According to r²SCAN, the (110) surface of Ca4Ir6O19 [I23] has an E_surf of 1.1 J/m².
According to r²SCAN+rVV10, In5Zn3LiTe2Se9 [No. 5] has a computed energy gap of 1.2 eV.
According to r²SCAN+rVV10, the calcium tin selenide CaSnSe2 [No. 123] has a net magnetic moment μ of 0.0 μ_B/atom.
According to r²SCAN, ScHfSb [P63/mmc] (no spin) has a compression modulus of 98 GPa.
According to a learned potential, on slabs that it relaxed and DFT didn't, the aluminum tin selenide Al2SnSe4 [No. 66] has an area-weighted surface energy of the Wulff shape (MLIP-relaxed slabs, no DFT relaxation) of 0.34 J/m², a fractional contribution of the dominant facet family to the Wulff surface area, using MLFF-relaxed rather than DFT-relaxed slabs of 27 %, an equilibrium crystal shape (ECS) flatness (slabs relaxed by ML potential, not DFT) of 1.04, a Wulff shape elongation (MLIP-relaxed slabs, no DFT relaxation) of 2.2 and a Wulff particle sphericity Ψ (surface slabs relaxed by a machine-learning force field, not DFT) of 0.85.
At the the study of doping limits (r²SCAN, against HSE06's band edges) level, the beryllium tin oxide BeSnO3 [No. 167] shows a lowest Fermi level attainable by p-type doping, referenced to the VBM of 1.63 eV and a CBM energy minus n-type Fermi-level pinning energy of -0.64 eV.
At the the study of doping limits (r²SCAN+rVV10, against HSE06's band edges) level, WBSe3 [No. 160] shows a CBM energy minus n-type Fermi-level pinning energy of -0.60 eV.
According to the study of a defect in HSE06 (with r²SCAN+rVV10's lattice and size correction), interstitial H in NaGaO2 [R-3m] has a formation energy of interstitial H⁺ at the valence band maximum (HSE06, relative to H2 gas) of -1.24 eV.